La6LuSc (space group Pmm2), 3 + 3 superlattice by r²SCAN → mean distance from Lu to its 12 nearest neighbours 3.676 Å